At the the Boltzmann equation for a metal (on r²SCAN's electron-phonon coupling, with PBEsol's spin-orbit correction) level, Cs3In6Sb2As4 (Immm, #71) (spin-orbit: if heavy) shows a phonon-limited resistivity at 300 K in r2SCAN, with any correction for spin-orbit coupling of 50.25 μΩ cm, a phonon-limited resistivity at 300 K along the best direction of 20.88 μΩ cm, a ratio of the highest to the lowest resistivity by direction of 72.26, a mean free path of electrons at 300 K in r2SCAN, with any correction for spin-orbit coupling of 7.7 nm, a Drude lifetime of the electrons at 300 K in r2SCAN, with any correction for spin-orbit coupling of 7.5 fs and a resistivity at 300 K of a square wire 8 nm wide in r2SCAN, with any correction for spin-orbit coupling of 30.4 μΩ cm.

According to the Boltzmann equation for a metal (on r²SCAN's electron-phonon coupling, with PBEsol's spin-orbit correction), LuZrPd6 (Fm-3m, #225) (spin-orbit: if heavy) has a phonon-limited resistivity at 300 K in r2SCAN, with any correction for spin-orbit coupling of 5.28 μΩ cm, a phonon-limited resistivity at 300 K along the best direction in r2SCAN, with any correction for spin-orbit coupling of 5.28 μΩ cm, a ratio of the highest to the lowest resistivity by direction in r2SCAN, with any correction for spin-orbit coupling of 1.00, a mean free path of electrons at 300 K in r2SCAN, with any correction for spin-orbit coupling of 48.9 nm, a Drude lifetime of the electrons at 300 K of 55.3 fs and a resistivity at 300 K of a square wire 8 nm wide in r2SCAN, with any correction for spin-orbit coupling of 14.9 μΩ cm.

At the the Boltzmann equation for a metal (on r²SCAN's electron-phonon coupling, with PBEsol's spin-orbit correction) level, Mg2AuIn (P4/mmm) (spin-orbit: if heavy) shows a phonon-limited resistivity at 300 K in r2SCAN, with any correction for spin-orbit coupling of 8.83 μΩ cm, a phonon-limited resistivity at 300 K along the best direction of 7.91 μΩ cm, a ratio of the highest to the lowest resistivity by direction of 1.45, a mean free path of electrons at 300 K in r2SCAN, with any correction for spin-orbit coupling of 12.0 nm, a Drude lifetime of the electrons at 300 K in r2SCAN, with any correction for spin-orbit coupling of 8.9 fs and a resistivity at 300 K of a square wire 8 nm wide in r2SCAN, with any correction for spin-orbit coupling of 13.8 μΩ cm.

According to phonons alone in r²SCAN, at 300 K, Cs2Cl (R-3m, #166) (spin-orbit: if heavy) (remark: relaxed again to a volume 8% larger than its try's) has a phonon-limited resistivity at 300 K in r2SCAN, with any correction for spin-orbit coupling of 11.24 μΩ cm and a mean free path of electrons at 300 K in r2SCAN, with any correction for spin-orbit coupling of 56.0 nm.

At the phonons alone in r²SCAN, at 300 K level, ZrGeAs (P4/nmm) (spin-orbit: if heavy) shows a phonon-limited resistivity at 300 K in r2SCAN, with any correction for spin-orbit coupling of 20.57 μΩ cm and a mean free path of electrons at 300 K in r2SCAN, with any correction for spin-orbit coupling of 8.5 nm.

According to phonons alone in r²SCAN, at 300 K, MgTi2ZnAl4 (Pmmm) (spin-orbit: if heavy) has a phonon-limited resistivity at 300 K in r2SCAN, with any correction for spin-orbit coupling of 10.08 μΩ cm and a mean free path of electrons at 300 K in r2SCAN, with any correction for spin-orbit coupling of 17.4 nm.

At the phonons alone in r²SCAN, at 300 K level, Y2GaAl5 (Amm2, #38) (spin-orbit: if heavy) shows a phonon-limited resistivity at 300 K in r2SCAN, with any correction for spin-orbit coupling of 17.19 μΩ cm and a mean free path of electrons at 300 K in r2SCAN, with any correction for spin-orbit coupling of 11.6 nm.

According to phonons alone in r²SCAN, at 300 K, ScCoB2 (Cmcm, #63) (spin-orbit: if heavy) has a phonon-limited resistivity at 300 K in r2SCAN, with any correction for spin-orbit coupling of 18.00 μΩ cm and a mean free path of electrons at 300 K in r2SCAN, with any correction for spin-orbit coupling of 6.9 nm.

At the phonons alone in r²SCAN, at 300 K level, ScGeO (P4/nmm) (spin-orbit: if heavy) shows a phonon-limited resistivity at 300 K in r2SCAN, with any correction for spin-orbit coupling of 12.48 μΩ cm and a mean free path of electrons at 300 K in r2SCAN, with any correction for spin-orbit coupling of 11.4 nm.

At the the Boltzmann equation for a metal (on r²SCAN's electron-phonon coupling, with PBEsol's spin-orbit correction) level, titanium tin carbide MAX phase (P63/mmc, #194) (spin-orbit: if heavy) shows a phonon-limited resistivity at 300 K in r2SCAN, with any correction for spin-orbit coupling of 14.41 μΩ cm, a phonon-limited resistivity at 300 K along the best direction in r2SCAN, with any correction for spin-orbit coupling of 11.25 μΩ cm, a ratio of the highest to the lowest resistivity by direction in r2SCAN, with any correction for spin-orbit coupling of 2.92, a mean free path of electrons at 300 K in r2SCAN, with any correction for spin-orbit coupling of 9.9 nm, a Drude lifetime of the electrons at 300 K in r2SCAN, with any correction for spin-orbit coupling of 16.1 fs and a resistivity at 300 K of a square wire 8 nm wide in r2SCAN, with any correction for spin-orbit coupling of 20.4 μΩ cm.

At the phonons alone in r²SCAN, at 300 K level, Sc3B3N (Cmcm, #63) (spin-orbit: if heavy) shows a phonon-limited resistivity at 300 K in r2SCAN, with any correction for spin-orbit coupling of 24.10 μΩ cm and a mean free path of electrons at 300 K in r2SCAN, with any correction for spin-orbit coupling of 8.1 nm.

According to phonons alone in r²SCAN, at 300 K, Mg2InN (P-3m1, #164) (spin-orbit: if heavy) has a phonon-limited resistivity at 300 K in r2SCAN, with any correction for spin-orbit coupling of 22.93 μΩ cm and a mean free path of electrons at 300 K in r2SCAN, with any correction for spin-orbit coupling of 7.6 nm.

According to phonons alone in r²SCAN, at 300 K, In4ON3 (I-42m, #121) (spin-orbit: if heavy) has a phonon-limited resistivity at 300 K in r2SCAN, with any correction for spin-orbit coupling of 20.50 μΩ cm and a mean free path of electrons at 300 K in r2SCAN, with any correction for spin-orbit coupling of 16.3 nm.

At the the Boltzmann equation for a metal (on r²SCAN's electron-phonon coupling, with PBEsol's spin-orbit correction) level, HfTaB2 (Amm2, #38) (spin-orbit: if heavy) shows a phonon-limited resistivity at 300 K in r2SCAN, with any correction for spin-orbit coupling of 12.81 μΩ cm, a phonon-limited resistivity at 300 K along the best direction in r2SCAN, with any correction for spin-orbit coupling of 6.88 μΩ cm, a ratio of the highest to the lowest resistivity by direction in r2SCAN, with any correction for spin-orbit coupling of 3.59, a mean free path of electrons at 300 K in r2SCAN, with any correction for spin-orbit coupling of 10.0 nm, a Drude lifetime of the electrons at 300 K in r2SCAN, with any correction for spin-orbit coupling of 15.1 fs and a resistivity at 300 K of a square wire 8 nm wide in r2SCAN, with any correction for spin-orbit coupling of 12.8 μΩ cm.

At the the Boltzmann equation for a metal (on r²SCAN's electron-phonon coupling, with PBEsol's spin-orbit correction) level, Ta3Ru (Fm-3m, #225) (spin-orbit: if heavy) shows a phonon-limited resistivity at 300 K in r2SCAN, with any correction for spin-orbit coupling of 10.18 μΩ cm, a phonon-limited resistivity at 300 K along the best direction in r2SCAN, with any correction for spin-orbit coupling of 10.18 μΩ cm, a ratio of the highest to the lowest resistivity by direction in r2SCAN, with any correction for spin-orbit coupling of 1.00, a mean free path of electrons at 300 K in r2SCAN, with any correction for spin-orbit coupling of 12.4 nm, a Drude lifetime of the electrons at 300 K in r2SCAN, with any correction for spin-orbit coupling of 16.4 fs and a resistivity at 300 K of a square wire 8 nm wide in r2SCAN, with any correction for spin-orbit coupling of 28.5 μΩ cm.

At the phonons alone in r²SCAN, at 300 K level, Na2LiMg2In3 (P-4m2, #115) (spin-orbit: if heavy) shows a phonon-limited resistivity at 300 K in r2SCAN, with any correction for spin-orbit coupling of 36.39 μΩ cm and a mean free path of electrons at 300 K in r2SCAN, with any correction for spin-orbit coupling of 11.5 nm.

According to phonons alone in r²SCAN, at 300 K, NiBeAl3 (Cmcm) (spin-orbit: if heavy) has a phonon-limited resistivity at 300 K in r2SCAN, with any correction for spin-orbit coupling of 9.99 μΩ cm and a mean free path of electrons at 300 K in r2SCAN, with any correction for spin-orbit coupling of 18.8 nm.

At the phonons alone in r²SCAN, at 300 K level, Rh3Zn2Al (Cmmm, #65) (spin-orbit: if heavy) shows a phonon-limited resistivity at 300 K in r2SCAN, with any correction for spin-orbit coupling of 4.06 μΩ cm and a mean free path of electrons at 300 K in r2SCAN, with any correction for spin-orbit coupling of 26.1 nm.

At the phonons alone in r²SCAN, at 300 K level, Ni2Cu3Zn4Ga (P4/mmm, #123) (spin-orbit: if heavy) shows a phonon-limited resistivity at 300 K in r2SCAN, with any correction for spin-orbit coupling of 6.55 μΩ cm and a mean free path of electrons at 300 K in r2SCAN, with any correction for spin-orbit coupling of 13.7 nm.

According to phonons alone in r²SCAN, at 300 K, Y3Ga5Si (P-62m, #189) (spin-orbit: if heavy) has a phonon-limited resistivity at 300 K in r2SCAN, with any correction for spin-orbit coupling of 32.65 μΩ cm and a mean free path of electrons at 300 K in r2SCAN, with any correction for spin-orbit coupling of 5.7 nm.

According to phonons alone in r²SCAN, at 300 K, LiPd2 (R-3m, #166) (spin-orbit: if heavy) has a phonon-limited resistivity at 300 K in r2SCAN, with any correction for spin-orbit coupling of 5.35 μΩ cm and a mean free path of electrons at 300 K in r2SCAN, with any correction for spin-orbit coupling of 16.6 nm.

At the phonons alone in r²SCAN, at 300 K level, Co3Ni3CuSi14 (R3, #146) (spin-orbit: if heavy) shows a phonon-limited resistivity at 300 K in r2SCAN, with any correction for spin-orbit coupling of 7.09 μΩ cm and a mean free path of electrons at 300 K of 31.6 nm.

At the phonons alone in r²SCAN, at 300 K level, cubic perovskite BaNbO3 (Pm-3m) (spin-orbit: if heavy) shows a phonon-limited resistivity at 300 K in r2SCAN, with any correction for spin-orbit coupling of 10.04 μΩ cm and a mean free path of electrons at 300 K in r2SCAN, with any correction for spin-orbit coupling of 16.0 nm.

At the phonons alone in r²SCAN, at 300 K level, YPd5Zn2 (I4/mmm, #139) (spin-orbit: if heavy) shows a phonon-limited resistivity at 300 K in r2SCAN, with any correction for spin-orbit coupling of 14.78 μΩ cm and a mean free path of electrons at 300 K in r2SCAN, with any correction for spin-orbit coupling of 15.2 nm.